Computed values

PBEsol gives Pb_Mo in A15 Mo₃Al (1 of 24 replaced) a density of states within about 0.4 eV of the Fermi energy of 0.535 states/eV per atom.
HISS predicts that a neutral Si interstitial in Y3Ag2Si4 [C2/m] (27-atom cell) has a density of states within about 0.4 eV of the Fermi energy of 0.240 states/eV per atom.
HSE06 gives Al_Si in Pd₅Si [#63] (1 of 6 replaced) a density of states within about 0.4 eV of the Fermi energy of 0.445 states/eV per atom.
PBEsol predicts that a neutral Ta interstitial in TaNb5C3 [R3] (36-atom cell) (remark: doubtful: the average over energy may be far from the value at the Fermi level itself, and can even change the other way) has a density of states within about 0.4 eV of the Fermi energy of 0.467 states/eV per atom.
HSE06 gives Pb_Mg in CaMg₂Pd₉ [#123] (1 of 4 replaced) a density of states within about 0.4 eV of the Fermi energy of 0.519 states/eV per atom.
PBEsol predicts that Ta2WO6 [P42/mnm] has a density of states within about 0.4 eV of the Fermi energy of 0.350 states/eV per atom, a GH of 116.3 GPa, an E_VRH of 305.8 GPa, a C11 of 364.0 GPa, a C12 of 282.1 GPa and a C13 of 184.6 GPa.
HSE06 gives Sc₂AsSb [#123] a density of states within about 0.4 eV of the Fermi energy of 0.096 states/eV per atom.
HSEsol gives Ag_Cu in Sc₄PtCu₂Al [#166] (1 of 8 replaced) a density of states within about 0.4 eV of the Fermi energy of 0.501 states/eV per atom.
LDA predicts that Mo₅RuIrAl [#25] has a density of states within about 0.4 eV of the Fermi energy of 0.632 states/eV per atom.
PBEsol gives Hf_Mo⁰ in Hf₄MoPd₃ [#123] (32-atom supercell) a density of states within about 0.4 eV of the Fermi energy of 0.857 states/eV per atom.
HSE12s gives Au_Ti in L12 TiPd₃ [#221] (1 of 8 replaced) (remark: doubtful) a density of states within about 0.4 eV of the Fermi energy of 0.170 states/eV per atom.
r2SCAN predicts that Ti6AuGa5 [Immm] has a density of states within about 0.4 eV of the Fermi energy of 0.788 states/eV per atom.
rev-vdW-DF2 gives Ti substituting for Ta (next to 6 Al and 6 Ta) in Ta2Al [I41/amd] (1 in 16) a density of states within about 0.4 eV of the Fermi energy of 0.554 states/eV per atom.
r2SCAN gives IrGa₂O₆ [#58] a density of states within about 0.4 eV of the Fermi energy of 0.445 states/eV per atom.
LDA predicts that V_Nb⁰ (site 1 of 2) in TiNb₂WAl₁₂ [#35] (48-atom supercell) has a density of states within about 0.4 eV of the Fermi energy of 0.271 states/eV per atom.
HSE06 gives ZrPt₂Si₂ [#129] a density of states within about 0.4 eV of the Fermi energy of 0.286 states/eV per atom.
r2SCAN predicts that Au_Pd (next to 5 Al and 7 Pd) in Pd₅Al₃ [#55] (1 of 20 replaced) has a density of states within about 0.4 eV of the Fermi energy of 0.331 states/eV per atom.
HSE06 gives Al_Sn in In₂SnBi₂ [#12] (25% Al-doped) (remark: doubtful) a density of states within about 0.4 eV of the Fermi energy of 0.397 states/eV per atom.
vdW-DF3-opt2 gives Sc₆Te₃SeS₂ [#12] a density of states within about 0.4 eV of the Fermi energy of 0.515 states/eV per atom.
r2SCAN predicts that V substituting for Ti (next to 2 Al, 12 Co and 2 Ti) in Ti2TaCo8Al [Pmm2] (1 in 4) (remark: doubtful) has a density of states within about 0.4 eV of the Fermi energy of 0.987 states/eV per atom, an electron spin polarization in an energy window around EF of -21.10 %, a total spin moment ms of the cell of 22.15 μ_B and a highest spin magnetic moment among all atomic sites of 1.612 μ_B.
PBEsol gives Re_Ti in B1 titanium carbide (6.25% Re-doped) a density of states within about 0.4 eV of the Fermi energy of 0.266 states/eV per atom.
optB88-vdW predicts that La₆Pd₆Ag₆Al₁₁Ga [#35] has a density of states within about 0.4 eV of the Fermi energy of 0.657 states/eV per atom.
r2SCAN-L gives PtAu₂Cu₃ [#12] a density of states within about 0.4 eV of the Fermi energy of 0.296 states/eV per atom.
LDA predicts that TaMoW₂Se₈ [#25] has a density of states within about 0.4 eV of the Fermi energy of 0.291 states/eV per atom.